First-principles data

[r2SCAN+rVV10] HexSH adsorbed on Si(100)-(2×1), with one OH and one H on each dimer, and every OH on the same side of the row, adsorbed without dissociation, 0.85/nm²: Bader charge on the adsorbate (net, positive for electron loss) = 0.04 e, ΔE_vac on adsorption = -0.06 eV
[r2SCAN+rVV10] TiO2 (anatase, 8 f.u.) with In on 1 of the Ti sites and F on 1 of the O sites, lowest arrangement found, stress-free, space group Cmm2 (remark: not checked against measurements): average Ti–ligand bond length = 1.936 Å, min. Ti bond length = 1.862 Å, Ti effective coordination number = 5.8, maximum deviation of titanium from its ideal crystallographic position = 0.23 Å, average In–ligand bond length = 2.140 Å, min. In bond length = 2.041 Å
[r2SCAN+rVV10] aminated m-HfO2(001) surface with 3.8 bridging NH2 and 3.8 bridging OH groups per nm², following uptake of 1.9 HCl molecules per nm², surface area of 1.05 nm² per cell (remark: a rebuilt layer, which a real surface needn't reach; from a provisional projection; the starting surface has a lower form): average ICOHP of the Cl-Hf bonds for added Cl coordinated to 2 Hf = -2.65 eV, mean ICOBI per Cl–Hf bond, added Cl with 2 Hf neighbors = 0.38
[HSE06 + transition-state theory with a kT/h prefactor] regular Si-O bond near the interface of Si4O5N2 on Si(001), 0.7 Å into the Si from interface 1, total charge 0, reaction: Si-O + HF → Si-F + H-O (remark: one path at one site in one model; not checked against measurements): log10 of the forward rate constant (s⁻¹) from the ZPE-corrected barrier at 125 °C = 8.8, log10 of the forward rate constant (s⁻¹) from the ZPE-corrected barrier at 400 °C = 10.7, zero-point-corrected log10 of the reverse reaction rate in s⁻¹ at 125 °C = -4.9, zero-point-corrected log10 of the reverse reaction rate in s⁻¹ at 400 °C = 2.6